Computed values

r2SCAN+rVV10//rev-vdW-DF2 predicts that the dissociation of adsorbed CH2F2 into adsorbed CHF2 and H on Rh(100) (remark: the same calculation in rev-vdW-DF2 missed its lab check) has an E_TS − E_IS, with the adsorbed reactant as initial state of 0.47 eV and an energy of the activated complex relative to the reactant in the gas phase of 0.13 eV.

optB88-vdW//rev-vdW-DF2 gives the splitting of surface-bound CH3CH2OH into surface-bound CH3CHOH and H on the iridium (111) surface already carrying 1.9 cyclopentadienyl ligands per square nanometer (1.61 nm² surface supercell) (remark: the same calculation in rev-vdW-DF2 missed its lab check on clean surfaces' barriers; the layer has a lower arrangement that the search missed) an E_TS − E_IS, with the adsorbed reactant as initial state of 0.79 eV and an activation energy of the reverse reaction from the separately adsorbed products of 0.96 eV.

r2SCAN+rVV10//rev-vdW-DF2 predicts that the reaction O2* → 2 O* on Ru(0001) precovered with 2.9 PF3 per nm² (1.02 nm² cell) (remark: the same calculation in rev-vdW-DF2 missed its lab check on clean surfaces' barriers; an adsorbed state may be short-lived; the saddle is mainly another motion than the bond's breaking) has an E_TS − E_IS, with the adsorbed reactant as initial state of 0.20 eV.

RPBE//rev-vdW-DF2 predicts that the reaction Mo(CH2CHCH2)Cp(CO)2* → Mo(CH2CHCH2)(CO)2* + (Cp)* on Mo(110) precovered with 9.1 NH per nm² (1.75 nm² surface supercell) (remark: the layer has a lower arrangement that the search missed; the layer rearranges into a higher form than its reference, and a lower one may exist; a lower path may have been missed; DFT didn't follow the whole path; the reactant is unbound in this method, so this means little) has an E_TS − E_IS, with the adsorbed reactant as initial state of 2.58 eV.

RPBE//rev-vdW-DF2 predicts that the reaction Ru(EtCp)2* → Ru(cyclo[C(CH2CH2)CHCHCHCH])(EtCp)* + H* on Al/Ru-terminated RuAl(110) (remark: the reactant is unbound in this method, so this means little) has an E_TS − E_IS, with the adsorbed reactant as initial state of 1.01 eV.

RPBE//rev-vdW-DF2 gives CoCl2* → CoCl* + Cl* on Co-precovered, Si-terminated CoSi2(111) (5.4 Co/nm²) (1.12 nm² surface supercell) an E_TS − E_IS, with the adsorbed reactant as initial state of 0.45 eV, an activation energy of the reverse reaction from the separately adsorbed products of 0.21 eV, an energy of the activated complex relative to the reactant in the gas phase of -2.40 eV and an E_TS(covered) − E_TS(clean), both relative to the gas phase of -0.34 eV.

optB88-vdW//rev-vdW-DF2 gives the reaction Cu(CH3C(O)CHC(CH2)O)* → Cu* + CH3C(O)CHC(CH2)O* on Al/Cu-terminated η2-CuAl(001) (axes b < c < a) (remark: the same calculation in rev-vdW-DF2 missed its lab check) an E_TS − E_IS, with the adsorbed reactant as initial state of 0.56 eV.

r2SCAN+rVV10//rev-vdW-DF2 gives the elementary step CH2CCHNH2* → CH2CCHNH* + H* on the Al/Cu-terminated θ-CuAl2(101) surface (remark: the same calculation in rev-vdW-DF2 missed its lab check) an E_TS − E_IS, with the adsorbed reactant as initial state of 1.02 eV and an energy of the activated complex relative to the reactant in the gas phase of -1.63 eV.

optB88-vdW//rev-vdW-DF2 gives the reaction Ni(CH3CH(CH2)CH3)Cl* → NiCl* + CH3CH(CH2)CH3* on Al-terminated Ni2Al3(10-11) (remark: the same calculation in rev-vdW-DF2 missed its lab check) an E_TS − E_IS, with the adsorbed reactant as initial state of 0.20 eV.